Computed values

r2SCAN+rVV10 gives the etch step (*Ge)GeF3 + HF(g) + H2O(g) → *GeH + GeF4(g) + H2O(g) (HF breaking the last Ge-Ge back bond, with H2O as the proton's relay; once the site has reacted with 2 HF) on H/Ge(111) at a coverage of one H on every top-layer Ge atom (simulation cell of 1.25 nm²) (remark: not checked against measurements; a better way to the gas may need less; may include the relief of strain in an etched pit; other bonds change too; the product probably lies well above its usual form) an E(both gaseous products desorbed) − E(both adsorbed) of 1.07 eV.
RPBE//r2SCAN+rVV10 gives the etch step *Ga + *NH2 + HF(g) + NH3(g) → *Ga-F + NH3(g) + NH3(g) (HF turning NH2 into NH3, with NH3 as the proton's relay) on (0001)-oriented GaN whose top Ga sites are 75% NH₂-covered and otherwise NH₃-covered (surface area of 1.05 nm² per cell) (remark: not checked against measurements; includes a rearrangement after desorption; the polar slab has an unscreened field) an E_des,total (both gaseous products) of -2.21 eV.
r2SCAN+rVV10 gives the etch step *Zr + *OH + HF(g) + HF(g) → *Zr-F + HF(g) + H2O(g) (HF turning OH into H2O, with a second HF as the proton's relay) on hydroxylated monoclinic ZrO₂(001) with 7.5 bridging OH per nm² (simulation cell of 1.07 nm²) (remark: not checked against measurements; a better way to the gas may need less) an E(both gaseous products desorbed) − E(both adsorbed) of 2.04 eV.